DFT results

r2SCAN predicts that Mn2K7O6I3 (space group P-6) has a crystallographic density D_x of 2.45 g/cm³, an energy above the convex hull of competing phases of 34 meV/atom and an E_coh of 3.68 eV per atom. r2SCAN gives double perovskite Mn2LaBaO6 a crystallographic density D_x of 6.74 g/cm³, an energy above the convex hull of competing phases of 2 meV/atom, an E_coh of 5.77 eV per atom and a DOS at the Fermi level of 0.10 per eV per atom.